Task: estimate the r²SCAN ΔSCF result for a Zn atom (neighbours O at 1.99, 2.01 and 2.12 Å; H at 1.87 Å; nearest metal Zn at 2.64 Å; 1.87 Å from the defect) at an O vacancy with one H 2.1 Å away (charge -1; as H on metal; the missing O was bonded to 2 In and 2 Zn; the metals nearest to the vacant site are In at 1.4 Å, Zn at 2.2 Å, Zn at 2.6 Å, Zn at 2.7 Å and In at 2.7 Å) in non-crystalline In–Ga–Zn oxide with [In]:[Ga]:[Zn] = 5:1:6 (remark: not checked against measurements; a learned potential made the glass; the structure isn't a minimum in HSE06; it may ionize in a larger cell; metals trap two of the electrons, and in HSE06 such forms are almost never as stable as charge +1; without the cell's charged background, about 0.2 eV higher per unit of positive charge).
Answer: zinc 2p core-level binding energy minus its mean value in the film without defects 0.20 eV

Q: What does r²SCAN ΔSCF give for a Zn atom (neighbours O at 1.94, 1.95 and 2.01 Å; H at 1.66 Å; nearest metal In at 2.94 Å; 1.66 Å from the defect) at an O vacancy with one H 4.4 Å away (charge -1; as H on metal; the missing O was bonded to 2 In and 2 Zn; the metals nearest to the vacant site are In at 1.8 Å, In at 2.0 Å, Zn at 2.2 Å, Zn at 3.2 Å and In at 3.5 Å) in amorphous ternary oxide containing indium and zinc in a mole ratio of 2 to 1 (remark: not checked against measurements; a learned potential made the glass; the structure isn't a minimum in HSE06; it may ionize in a larger cell; metals trap two of the electrons, and in HSE06 such forms are almost never as stable as charge +1; without the cell's charged background, about 0.2 eV higher per unit of positive charge)?
A: The zinc 2p core-level binding energy minus its mean value in the film without defects is 0.00 eV.

Q: What does HSE06 ΔSCF on r²SCAN geometries give for a Zn atom (with a share of the trapped electrons; neighbours O at 1.89, 1.98 and 2.27 Å; nearest metal Ga at 2.33 Å; 1.76 Å from the defect) at an O vacancy with one H 3.9 Å away (charge -1; as H on metal; the missing O was bonded to 2 In and 1 Zn; the metals nearest to the vacant site are Ga at 1.1 Å, Zn at 1.8 Å, Zn at 2.0 Å, In at 3.3 Å and Zn at 3.4 Å) in non-crystalline In–Ga–Zn oxide with [In]:[Ga]:[Zn] = 3:1:1 (remark: not checked against measurements; a learned potential made the glass; it may ionize in a larger cell; metals trap two of the electrons, and in HSE06 such forms are almost never as stable as charge +1; without the cell's charged background, about 0.2 eV higher per unit of positive charge)?
A: The zinc 2p core-level binding energy minus its mean value in the film without defects is -0.16 eV.

Task: estimate the HSE06 ΔSCF on r²SCAN geometries result for a Zn atom (neighbours O at 1.92, 1.93, 2.05 and 2.12 Å; nearest metal Ga at 2.78 Å; 3.74 Å from the defect) at an O vacancy (charge +2; the missing O was bonded to 2 Ga and 2 Zn; nearest metals Ga at 1.9 Å, Zn at 2.4 Å, Ga at 2.4 Å, Zn at 2.5 Å and Zn at 3.6 Å) in non-crystalline In–Ga–Zn oxide with [In]:[Ga]:[Zn] = 2:1:3 (remark: not checked against measurements; a learned potential made the glass; includes a lasting rearrangement of the glass; without the cell's charged background, about 0.2 eV higher per unit of positive charge).
Answer: zinc 2p core-level binding energy minus its mean value in the film without defects 0.37 eV

Q: What does HSE06 ΔSCF on r²SCAN geometries give for a Zn atom (with a share of the trapped electrons; neighbours O at 1.92, 1.98 and 2.34 Å; nearest metal Zn at 2.51 Å; 1.62 Å from the defect) at an O vacancy (charge 0; the missing O was bonded to 2 In and 2 Zn; nearest metals Zn at 1.5 Å, Zn at 1.6 Å, In at 2.3 Å, In at 2.6 Å and Zn at 2.9 Å) in amorphous ternary oxide containing indium and zinc in a mole ratio of 1 to 2 (remark: not checked against measurements; a learned potential made the glass)?
A: The zinc 2p core-level binding energy minus its mean value in the film without defects is 0.05 eV.

Q: What does r²SCAN ΔSCF on HSE06 geometries give for a Zn atom (bonded to 4 O at 1.87 to 2.01 Å; 2.2 Å from the defect's centre; 2.6 Å into the amorphous In3GaZn2O8 from the interface) at an O vacancy (charge +2; 1.1 Å into the amorphous In3GaZn2O8 from the interface) in a stack of a-Al₂O₃/a-In₃GaZn₂O₈ stack (remark: atoms' shifts narrowly missed their lab check; one small model of the interface; includes a wider rearrangement of the stack)?
A: The EB(Zn 2p, with defect) − EB(Zn 2p, same atom without defect) is 0.51 eV.

Task: estimate the r²SCAN ΔSCF result for a Zn atom (with a share of the trapped electrons; neighbours O at 1.93, 2.05 and 2.25 Å; nearest metal Zn at 2.44 Å; 1.53 Å from the defect) at an O vacancy (charge 0; the missing O was bonded to 1 In and 3 Zn; nearest metals Zn at 1.5 Å, Zn at 2.0 Å, Zn at 2.4 Å, In at 2.5 Å and Zn at 3.1 Å) in amorphous ternary oxide containing indium and zinc in a mole ratio of 1 to 5 (remark: not checked against measurements; a learned potential made the glass).
Answer: zinc 2p core-level binding energy minus its mean value in the film without defects -0.03 eV

Task: estimate the HSE06 ΔSCF on r²SCAN geometries result for the nearest metal to an H on metal at interstitial H (charge -1) in amorphous ternary oxide containing gallium and zinc in a mole ratio of 5 to 1 (remark: not checked against measurements; a learned potential made the glass; without the cell's charged background, about 0.2 eV higher per unit of positive charge; some sites include a lasting rearrangement of the glass; most sites probably have a lower form).
Answer: minimum Zn 2p core-level binding-energy shift over 6 Zn sites (relative to the Zn mean in the defect-free film) -0.30 eV and Zn 2p core-level shift (CLS) from the mean Zn 2p BE of the defect-free film, maximum across the 6 sites that are Zn 0.62 eV

Task: estimate the r²SCAN ΔSCF on HSE06 geometries result for a Zn atom (bonded to 4 O at 1.92 to 2.19 Å; 3.3 Å from the defect's centre; 6.2 Å into the amorphous InGaZnO4 from the interface) at an O vacancy with added 2 H (charge +4; 6.0 Å into the amorphous InGaZnO4 from the interface) in a stack of amorphous SiO2 on amorphous InGaZnO4 (remark: atoms' shifts narrowly missed their lab check; one small model of the interface; includes a wider rearrangement of the stack; an unsure alignment; the passivant doesn't stay bonded at the defect).
Answer: EB(Zn 2p, with defect) − EB(Zn 2p, same atom without defect) 1.09 eV

Q: What does LAK ΔSCF on r²SCAN geometries give for a Zn atom (with a share of the trapped electrons; neighbours O at 1.97, 2.02 and 2.22 Å; nearest metal Ga at 2.44 Å; 2.02 Å from the defect) at an O vacancy with one H 2.4 Å away (charge -1; as H on metal; the missing O was bonded to 3 Ga; the metals nearest to the vacant site are Ga at 1.4 Å, Zn at 2.0 Å, Ga at 2.3 Å, Zn at 3.0 Å and Ga at 3.2 Å) in non-crystalline In–Ga–Zn oxide with [In]:[Ga]:[Zn] = 1:2:1 (remark: not checked against measurements; a learned potential made the glass; metals trap two of the electrons, and in HSE06 such forms are almost never as stable as charge +1; without the cell's charged background, about 0.2 eV higher per unit of positive charge)?
A: The zinc 2p core-level binding energy minus its mean value in the film without defects is 0.08 eV.

Q: What does HSE06 ΔSCF on r²SCAN geometries give for the nearest metal to an H on metal at an O vacancy holding two H (charge 0) in a-InGaZnO₄ at a low density of 5.24 g/cm³ (remark: not checked against measurements; a learned potential made the glass; most sites include a lasting rearrangement of the glass)?
A: The Zn 2p BE shift vs. the defect-free film's Zn mean (average of 6 Zn sites) is 0.01 eV, the minimum Zn 2p core-level binding-energy shift over 6 Zn sites (relative to the Zn mean in the defect-free film) is -0.38 eV, the Zn 2p core-level shift (CLS) from the mean Zn 2p BE of the defect-free film, maximum across the 6 sites that are Zn is 0.65 eV and the 1-standard-deviation spread of the Zn 2p XPS chemical shift over the 6 sites at which that atom is zinc is 0.35 eV.

Task: estimate the r²SCAN ΔSCF result for Ti on Al's site next to Zn on Al's site in wurtzite AlN [P63mc] (charge 0, atom: Zn with 4 N at 2.00 to 2.07 Å, part of the defect) (remark: such values missed their lab check, which had only other elements).
Answer: ΔEB(Zn 2p) relative to Zn_Al (q = -1) 0.64 eV, Zn 2p BE shift due to initial-state effects, relative to the Zn-on-Al defect at q = -1 0.71 eV and core-hole screening contribution to the Zn 2p binding-energy shift with respect to substitutional Zn_Al with charge -1 -0.07 eV

Q: What does HSE06 ΔSCF on r²SCAN geometries give for a Zn atom (with a share of the trapped electrons; neighbours O at 1.91 and 1.91 Å; nearest metal Ga at 2.45 Å; 1.52 Å from the defect) at an O vacancy (charge 0; the missing O was bonded to 1 Ga and 3 Zn; nearest metals Zn at 1.5 Å, Ga at 1.6 Å, Zn at 2.0 Å, Zn at 2.7 Å and Zn at 3.5 Å) in non-crystalline In–Ga–Zn oxide with [In]:[Ga]:[Zn] = 1:3:6 (remark: not checked against measurements; a learned potential made the glass)?
A: The zinc 2p core-level binding energy minus its mean value in the film without defects is 0.14 eV.

Task: estimate the HSE06 ΔSCF on r²SCAN geometries result for a Zn atom (neighbours O at 1.92, 1.95, 2.15 and 2.44 Å; H at 1.65 Å; nearest metal In at 3.03 Å; 1.65 Å from the defect) at interstitial H (charge -1; as H on metal; nearest metals Zn at 1.6 Å, Ga at 1.7 Å, Ga at 3.2 Å, Ga at 3.5 Å and Zn at 3.6 Å) in amorphous In-Ga-Zn oxide (In:Ga:Zn = 2:3:1) (remark: not checked against measurements; a learned potential made the glass; usually not the lowest form at this charge; without the cell's charged background, about 0.2 eV higher per unit of positive charge).
Answer: zinc 2p core-level binding energy minus its mean value in the film without defects -0.33 eV

Q: What does r²SCAN ΔSCF give for a Zn atom (neighbours O at 1.95, 1.99, 2.01 and 2.01 Å; nearest metal In at 3.07 Å; 2.89 Å from the defect) at an O vacancy (charge +2; the missing O was bonded to 2 In and 1 Ga; nearest metals In at 1.4 Å, In at 2.5 Å, Zn at 2.9 Å, Ga at 3.0 Å and Zn at 3.3 Å) in non-crystalline In–Ga–Zn oxide with [In]:[Ga]:[Zn] = 5:1:3 (remark: not checked against measurements; a learned potential made the glass; includes a lasting rearrangement of the glass; without the cell's charged background, about 0.2 eV higher per unit of positive charge)?
A: The zinc 2p core-level binding energy minus its mean value in the film without defects is -0.22 eV.

Task: estimate the HSE06 ΔSCF on r²SCAN geometries result for Ag on Zn's site next to a vacancy of Zn in zinc-blende ZnS [F-43m] (charge -1, atom: Zn with 3 S at 2.25 to 2.28 Å, 4.2 Å from the defect) (remark: such values missed their lab check, which had only other elements).
Answer: ΔBE(Zn 2p) vs. defect-free bulk 0.48 eV

Task: estimate the r²SCAN ΔSCF result for a Zn atom (with a share of the trapped electrons; neighbours O at 2.02, 2.04 and 2.04 Å; nearest metal In at 2.57 Å; 2.3 Å from the defect) at interstitial H (charge -1; as a hydroxyl; nearest metals Zn at 2.3 Å, Ga at 2.3 Å, In at 2.5 Å, Ga at 2.8 Å and Ga at 3.0 Å) in non-crystalline In–Ga–Zn oxide with [In]:[Ga]:[Zn] = 1:4:1 (remark: not checked against measurements; a learned potential made the glass; metals trap two of the electrons, and in HSE06 such forms are almost never as stable as charge +1; without the cell's charged background, about 0.2 eV higher per unit of positive charge).
Answer: zinc 2p core-level binding energy minus its mean value in the film without defects 0.08 eV

Q: What does LAK ΔSCF on r²SCAN geometries give for a Zn atom (neighbours O at 1.88, 1.93 and 1.99 Å; H at 1.65 Å; nearest metal Ga at 2.88 Å; 1.65 Å from the defect) at an O vacancy holding one H (charge +1; as H on metal; the missing O was bonded to 1 Ga and 2 Zn; nearest metals Zn at 2.0 Å, Ga at 2.1 Å, Zn at 2.3 Å, Ga at 2.9 Å and Ga at 3.2 Å) in amorphous ternary oxide containing gallium and zinc in a mole ratio of 1 to 1 (remark: not checked against measurements; a learned potential made the glass; without the cell's charged background, about 0.2 eV higher per unit of positive charge)?
A: The zinc 2p core-level binding energy minus its mean value in the film without defects is 0.14 eV.

Task: estimate the r²SCAN ΔSCF result for a Zn atom (neighbours O at 1.89, 2.04 and 2.08 Å; H at 1.64 Å; nearest metal In at 2.79 Å; 1.64 Å from the defect) at interstitial H (charge -1; as H on metal; nearest metals Zn at 1.6 Å, In at 2.1 Å, In at 2.6 Å, In at 3.0 Å and In at 3.4 Å) in non-crystalline In–Ga–Zn oxide with [In]:[Ga]:[Zn] = 2:1:2 (remark: not checked against measurements; a learned potential made the glass; usually not the lowest form at this charge; without the cell's charged background, about 0.2 eV higher per unit of positive charge).
Answer: zinc 2p core-level binding energy minus its mean value in the film without defects -0.02 eV

Task: estimate the HSE06 ΔSCF on r²SCAN geometries result for a Zn atom (neighbours O at 1.94, 1.99 and 2.03 Å; H at 1.67 Å; nearest metal Zn at 2.69 Å; 1.67 Å from the defect) at an O vacancy with one H 2.1 Å away (charge -1; as H on metal; the missing O was bonded to 1 Ga and 3 Zn; the metals nearest to the vacant site are Ga at 1.5 Å, Zn at 1.7 Å, Zn at 1.8 Å, Zn at 2.0 Å and Zn at 3.3 Å) in non-crystalline In–Ga–Zn oxide with [In]:[Ga]:[Zn] = 1:1:2 (remark: not checked against measurements; a learned potential made the glass; it may ionize in a larger cell; metals trap two of the electrons, and in HSE06 such forms are almost never as stable as charge +1; without the cell's charged background, about 0.2 eV higher per unit of positive charge).
Answer: zinc 2p core-level binding energy minus its mean value in the film without defects -0.24 eV

Task: estimate the LAK ΔSCF on r²SCAN geometries result for a Zn atom (neighbours O at 1.83, 2.02, 2.07 and 2.07 Å; nearest metal Zn at 2.60 Å; 2.44 Å from the defect) at interstitial H (charge +1; as a hydroxyl; nearest metals Zn at 2.4 Å, Zn at 2.4 Å, Zn at 2.5 Å, Zn at 2.7 Å and In at 2.7 Å) in amorphous In-Ga-Zn oxide (In:Ga:Zn = 1:1:4) (remark: not checked against measurements; a learned potential made the glass; without the cell's charged background, about 0.2 eV higher per unit of positive charge).
Answer: zinc 2p core-level binding energy minus its mean value in the film without defects 0.54 eV

Task: estimate the LAK ΔSCF on r²SCAN geometries result for a Zn atom (neighbours O at 1.86, 1.87 and 1.95 Å; nearest metal Zn at 2.56 Å; 2.09 Å from the defect) at an O vacancy (charge +2; the missing O was bonded to 1 In and 2 Zn; nearest metals Zn at 2.1 Å, Zn at 2.1 Å, In at 2.5 Å, In at 3.4 Å and Zn at 3.5 Å) in amorphous In-Zn oxide (In:Zn = 1:1) (remark: not checked against measurements; a learned potential made the glass; without the cell's charged background, about 0.2 eV higher per unit of positive charge).
Answer: zinc 2p core-level binding energy minus its mean value in the film without defects 1.01 eV

Task: estimate the HSE06 ΔSCF on r²SCAN geometries result for Zn on Cu's site next to interstitial H in Cu2O [Pn-3m] (charge 0, atom: Zn with 1 H at 1.62 Å and 2 O at 1.91 to 1.95 Å, part of the defect) (remark: such values missed their lab check, which had only other elements).
Answer: ΔEB(Zn 2p) relative to Zn_Cu (q = +1) -1.37 eV

Task: estimate the PBEsol ΔSCF on r²SCAN geometries result for Te at a substitutional site next to Zn at a substitutional site (Te_Si–Zn_Si) in c-silicon (charge 0, atom: Zn with 3 Si at 2.32 Å and 1 Te at 2.67 Å, part of the defect) (remark: such values missed their lab check, which had only other elements; one k-point can split like atoms by about 0.3 eV).
Answer: ΔEB(Zn 2p) relative to Zn_Si (q = -2) 0.93 eV